First-principles data

When NaScSnO4 (Pmc21) is calculated with DFT-HSE06, the net magnetization is 0.0 μB/atom. We ran Boltzmann equation in r²SCAN+U+rVV10 on CaCoF<sub>6</sub> (No. 148) and found that its coherence fraction κ<sub>C</sub>/κ<sub>L</sub> at room temperature (r2SCAN+U, BTE) is 23.74 % and its average phonon linewidth-to-frequency ratio at room temperature from the Boltzmann transport equation with r2SCAN+U is 6.76 %. We ran DFT-r2SCAN on YZr3Al8 (R3m) and found that its formation energy per atom is -0.6 eV atom⁻¹. We ran DFT-r2SCAN on MgCo<sub>4</sub>Zn (No. 216) and found that its modulus of rigidity is 61 GPa and its elastic modulus (E) is 161 GPa.